According to DFT-HSE06, AgRb3O in P6_3/mmc has a formation energy of -0.50 eV/atom.

According to DFT-r2SCAN, orthorhombic CoTe2 in Pnnm has a formation energy of -0.17 eV/atom. As measured, CoTe2 (Pnnm) has a formation enthalpy of -19.5 kcal/mol (measured at 603-723 K, corrected to 298 K with estimated heat capacity change, emf cell).

According to r²SCANh, PbTeO3 in R3m has a formation energy of -1.12 eV/atom.

According to r²SCAN+rVV10, Mo2Tl2O7 in Cmce has a formation energy of -1.83 eV/atom.

At the DFT-PBE level, Pd4CsP2 in Cmmm shows a formation energy of -0.46 eV/atom.

At the optB86b-vdW level, AsSBr in Ama2 shows a formation energy of -0.23 eV/atom.

At the DFT-r2SCAN level, Mg4SrP in Cmcm shows a formation energy of -0.41 eV/atom.

According to DFT-r2SCAN, Sn2PbY in P4/mmm has a formation energy of -0.38 eV/atom.

At the r²SCAN+rVV10 level, Al2TcReTh2 in C2/m shows a formation energy of -0.33 eV/atom.

At the DFT-r2SCAN level, Ce2ON2 in P-3m1 shows a formation energy of -2.23 eV/atom.

According to rev-vdW-DF2, Lu2OBrCl5 in Cm (no spin) has a formation energy of -2.10 eV/atom.

According to vdW-DF3-opt2, KF3 in I4/mcm has a formation energy of -1.59 eV/atom.